Simulation summary

r2SCAN+U run on AlVBO₅ in Pnnm finished: density = 3.53 g/cm3, energy relative to competing phases = 74 meV atom⁻¹
r2SCAN meta-GGA run on MnRuCuAl2 in I4mm finished: modulus of rigidity (G) = 86 GPa, Young's modulus = 215 GPa
r2SCAN meta-GGA run on LiFeGa2 in Fm-3m finished: modulus of rigidity (G) = 44 GPa, Young's modulus = 112 GPa
r2SCAN meta-GGA run on In₂IrO₆ in P4₂/mnm finished: mean atomic volume = 12.3 Å3/atom
HSE06 hybrid DFT run on Ba₂ZnO₃ in C2/c finished: calculated minimum vertical gap between the valence and conduction bands = 4.42 eV
r2SCAN meta-GGA run on Ni4SeS3 in P-6m2, (0001) surface finished: γ_surf = 0.88 J m-2
r2SCAN+rVV10 run on ZnSn₂Sb₂(10-1) surface in C2/m finished: γ_surf = 0.64 J m-2
r2SCAN+rVV10 run on PbZr₃O₂ in C2/m finished: mean atomic volume = 16.8 Å3/atom
r2SCAN meta-GGA run on NiTi2V2N3 in P-3m1 finished: mean atomic volume = 10.1 Å3/atom
r2SCAN meta-GGA run on Ni₁₈GaO₃₈ in R-3 finished: modulus of rigidity (G) = 41 GPa, Young's modulus = 101 GPa
r2SCAN+rVV10 run on Ti₂O₃(SO₄) in C2 finished: magnetic moment = 0.00 μB per atom
r2SCAN meta-GGA run on VMn₂Co₃B₃ in Pmma finished: lowest energy among non-FM spin configurations, referenced to FM = 58 meV per magnetic atom